Simulation summary

When orthorhombic V$_{2}$Pd [Fmmm, #69] is calculated with PBEsol, the cell volume per atom is 13.7 Å3/atom.
We ran PBEsol on monoclinic YScFe$_{2}$CGe$_{2}$ [Cm, #8] and found that its cell volume per atom is 14.8 Å3/atom.